Calculated properties

Task: estimate the r²SCAN result for NiPd3Ga [C2/m].
Answer: Ni 3d orbital occupancy per atom 8.7, band center ε_3d − EF of occupied Ni states -2.14 eV, Pd 4d orbital occupancy per atom 9.3, band center ε_4d − EF of occupied Pd states -3.09 eV, Ga 4s orbital occupancy per atom 1.1 and band center ε_4s − EF of occupied Ga states -7.40 eV

Q: What does r²SCAN give for trigonal Co2 Ir1 Sb6 [P-31m]?
A: The principal EFG component Vzz at the Ir site is -2.04 ×10²¹ V/m² and the η of the EFG at Ir is 0.00.

Task: estimate the r2SCAN with HSE06 band edges result for Fe on Al's site in delafossite AgAlO2 [R-3m].
Answer: (+/0) charge transition level above the VBM 0.95 eV and (0/-) charge transition level below the CBM 0.06 eV

Q: What does r2SCAN + SOC give for holes in SrZrSi2O7 [P21/c] (remark: The holes are so heavy that they may hop rather than move in bands, which the calculation assumes)?
A: The S (300 K, doping 1e+21 cm⁻³) is 106 uV/K.

Task: estimate the r2SCAN+rVV10 result for monoclinic Cl4 I2 K2 Np1 [C2/m].
Answer: calculated band gap Eg 1.61 eV

Q: What does r2SCAN+rVV10 shifted to the HSE06 gap give for monoclinic As1 Br1 Hg1 S2 [P21/m]?
A: The direct optical absorption coefficient α at λ = 589 nm is 37 per μm.

Q: What does r2SCAN + SOC give for tetragonal Al8 Fe4 Lu1 [I4/mmm]?
A: The orbital magnetic moment of lutetium with spins along c is -0.019 Bohr magnetons, the orbital magnetic moment of iron with spins along c is 0.055 Bohr magnetons, the μ_orb of Lu (spins ∥ a) is -0.016 Bohr magnetons and the μ_orb of Fe (spins ∥ a) is 0.052 Bohr magnetons.

Q: What does r2SCAN with HSE06 band edges give for substitutional fluorine on the oxygen site (F_O) in tetragonal Ba4 O10 Sn3 [I4/mmm] (site 4e, (x, y, z) = (0, 0, 0.21), μ limit with the lowest defect E_form)?
A: The E_form at the VBM (q = 0) is 0.74 eV.

Task: estimate the r²SCAN result for MnGe2 [C2/m].
Answer: universal anisotropic index 3.1

Q: What does r2SCAN + SOC give for orthorhombic Ca1 O4 V2 [C2221]?
A: The V orbital moment for magnetization along [1 −3 0] is -0.023 Bohr magnetons.

Task: estimate the r2SCAN with HSE06 band edges result for substitutional iron on the tellurium site (Fe_Te) in trigonal Ag1 As1 O6 Te1 [P-31c] (Δμ from equilibrium with the host's decomposition products) (remark: further charges may be stable).
Answer: E_form at the VBM (q = 0) 2.54 eV, E_form at the VBM (q = -1) 2.63 eV and E_form at the VBM (q = -2) 4.98 eV

Task: estimate the r2SCAN + SOC result for CaCo2Ga2B [P4/mmm].
Answer: magnetocrystalline anisotropy constant 0.25 MJ/m³ and magnetocrystalline energy 0.066 meV per magnetic atom

Q: What does r2SCAN with HSE06 band edges give for Sn on Bi's site in AgBiCr2O8 [I-4] (in equilibrium with the phases into which the crystal would decompose) (remark: further charges may be stable; By its imaginary polar vibration the perfect crystal would distort at 0 K, and these numbers are for the undistorted form)?
A: The E_form at the VBM (q = +1) is 0.32 eV.

Q: What does r²SCAN give for the 193Ir Mössbauer spectrum of NiPtIrO6 [P-31c]?
A: The quadrupole splitting (QS) at the Ir site is 1.20 mm/s, the principal EFG component Vzz at the Ir site is 7.75 ×10²¹ V/m² and the η of the EFG at Ir is 0.00.

Q: What does r2SCAN+rVV10 give for monoclinic Cu2 Ge1 Hg1 Se3 Te1 [Cm]?
A: The principal EFG component Vzz at the Hg site is 7.79 ×10²¹ V/m² and the η of the EFG at Hg is 0.83.

Task: estimate the r2SCAN + SOC result for CoNiPd [C2/m].
Answer: magnetocrystalline anisotropy constant 1.06 MJ/m³, magnetocrystalline energy 0.12 meV per magnetic atom, magnetic anisotropy field HK 2.8 T, dimensionless magnetic hardness (κ) 1.19 and theoretical limit of the magnetic energy product (BH)_max 186 kJ/m³

Q: What does r2SCAN + SOC give for orthorhombic Ba1 Cu1 La1 S3 [Pnma] (remark: The undoped crystal's own electrons and holes change the coefficient by 10 μV/K or more up to 10¹⁸ per cm³ at 900 K, and the second set's often at heavier doping and lower temperature too. Those values hang on the gap, and on giving electrons and holes the same relaxation time. r2SCAN usually makes a gap too narrow)?
A: The a-axis electrical conductivity per relaxation time σ/τ of the undoped material at 600 K is 2.2e-05 ×10¹⁸ per Ω m s, the undoped conductivity σ along lattice vector b divided by scattering time τ at 600 K is 4.6e-05 ×10¹⁸ per Ω m s and the undoped electrical conductivity over relaxation time along the c axis at 600 K is 1.7e-05 ×10¹⁸ per Ω m s.

Q: What does r2SCAN+U give for tetragonal Cl2 Co2 O4 Sr3 [I4/mmm]?
A: The average self-force constant of Sr is 108 N/m, the average self-force constant of Co is 179 N/m, the average self-force constant of O is 134 N/m and the average self-force constant of Cl is 53 N/m.

Q: What does r²SCAN give for orthorhombic Ir1 Sc2 [Pnma]?
A: The principal EFG component Vzz at the Ir site is -16.2 ×10²¹ V/m², the η of the EFG at Ir is 0.14, the absolute value of the nuclear quadrupole coupling constant of iridium is 320 MHz and the max. NQR freq. (Ir) is 160 MHz.

Task: estimate the r2SCAN+rVV10 result for trigonal Ag1 Ba3 S9 U2 [P3m1].
Answer: ⟨q_Bader⟩(Ag) 0.56 e, ⟨q_Bader⟩(Ba) 1.59 e, ⟨q_Bader⟩(U) 2.11 e and ⟨q_Bader⟩(S) -1.06 e

Task: estimate the r²SCAN result for tetragonal Au1 C2 Na1 [P4/mmm].
Answer: principal EFG component Vzz at the Au site -95.2 ×10²¹ V/m² and η of the EFG at Au 0.00

Task: estimate the r²SCAN result for the 197Au Mössbauer spectrum of Sr2AuGa3Al4 [P-4m2].
Answer: quadrupole splitting (QS) at the Au site -2.03 mm/s, principal EFG component Vzz at the Au site -19.1 ×10²¹ V/m² and η of the EFG at Au 0.00

Task: estimate the r2SCAN with HSE06 band edges result for a lithium-on-niobium antisite defect (Li_Nb) in ilmenite LiNbO3 (under the most favorable growth conditions for the defect) (remark: further charges may be stable).
Answer: E_form at the VBM (q = -2) 10.87 eV, E_form at the VBM (q = -3) 12.97 eV and E_form at the VBM (q = -4) 15.08 eV

Q: What does r²SCAN give for rhombohedral B1 Be2 F1 O3 [R-3c] (evaluated at temperature T = 300 K)?
A: The 100 × τ_4ph⁻¹/τ_total⁻¹ for heat-carrying modes is 15 and the percentage contribution of tunneling to thermal conductivity is 4.